Simulation summary

At the r²SCAN level, Rb3FeO3 [P63/m, No. 176] shows a ρ_calc of 3.66 g cm⁻³ and a cohesive energy of 3.63 eV/atom.

According to r²SCAN, TlWF6 [R-3m, No. 166] has a ρ_calc of 6.23 g cm⁻³, a signed distance to the hull of all other phases (positive above) of 1 meV/atom and a cohesive energy of 4.56 eV/atom.